DFT results

Zn₂AuInS₄ in I-42m was studied in DFT-r2SCAN, where its Zn 3d electron count per atom (filled states) equals 10, its Zn 3d-band center vs. VBM (occupied states) equals -6.80 eV, its Au 5d electron count per atom (filled states) equals 9.7, its Au 5d-band center vs. VBM (occupied states) equals -2.70 eV, its In 5s electron count per atom (filled states) equals 0.9 and its In 5s-band center vs. VBM (occupied states) equals -7.15 eV.

La₄CoPt in C2/c was studied in DFT-r2SCAN, where its Pt 5d electron count per atom (filled states) equals 8.8 and its occupied Pt 5d band center relative to the Fermi level equals -3.73 eV.

Within DFT-r2SCAN, YNi₂RuB in P4/mmm is found to have an Y 4d electron count per atom (filled states) of 2.1, an occupied Y 4d band center relative to the Fermi level of -2.78 eV, a Ni 3d electron count per atom (filled states) of 8.8, an occupied Ni 3d band center relative to the Fermi level of -2.12 eV, a Ru 4d electron count per atom (filled states) of 7.5 and an occupied Ru 4d band center relative to the Fermi level of -2.48 eV.

SrBiPuO₆ in P-31c was studied in r2SCAN+U, where its Bi 6s electron count per atom (filled states) equals 1.8, its Bi 6s-band center vs. VBM (occupied states) equals -7.14 eV, its Bi 6p electron count per atom (filled states) equals 1.2, its Bi 6p-band center vs. VBM (occupied states) equals -3.38 eV, its Pu 6d electron count per atom (filled states) equals 1.6 and its Pu 6d-band center vs. VBM (occupied states) equals -3.26 eV.

Within r2SCAN+rVV10, Sr₃Th₂ZrAs₆ in C2/m is found to have a Th 6d electron count per atom (filled states) of 2.5, a Th 5f electron count per atom (filled states) of 0.6, a Th 5f-band center vs. VBM (occupied states) of -1.16 eV, a Zr 4d electron count per atom (filled states) of 2.6, an As 4s electron count per atom (filled states) of 1.6 and an As 4s-band center vs. VBM (occupied states) of -9.80 eV.

Within r2SCAN+rVV10, Fr₂LiAcCl₆ in Fm-3m is found to have an Ac 6d electron count per atom (filled states) of 1.7, an Ac 5f electron count per atom (filled states) of 0.5, an Ac 5f-band center vs. VBM (occupied states) of -0.96 eV, a Cl 3p electron count per atom (filled states) of 5.6 and a Cl 3p-band center vs. VBM (occupied states) of -0.86 eV.

Ti₅Nb₅Sn₆ in Amm2 was studied in DFT-r2SCAN, where its Ti 3d electron count per atom (filled states) equals 3.0, its occupied Ti 3d band center relative to the Fermi level equals -1.50 eV, its Nb 4d electron count per atom (filled states) equals 4.3, its occupied Nb 4d band center relative to the Fermi level equals -1.90 eV, its Sn 5s electron count per atom (filled states) equals 1.3 and its occupied Sn 5s band center relative to the Fermi level equals -8.21 eV.

MgZn₄Co₆O₁₆ in Cm was studied in r2SCAN+U, where its Zn 3d electron count per atom (filled states) equals 9.9, its Zn 3d-band center vs. VBM (occupied states) equals -4.85 eV, its Co 3d electron count per atom (filled states) equals 7.0, its Co 3d-band center vs. VBM (occupied states) equals -3.19 eV, its O 2p electron count per atom (filled states) equals 5.0 and its O 2p-band center vs. VBM (occupied states) equals -3.62 eV.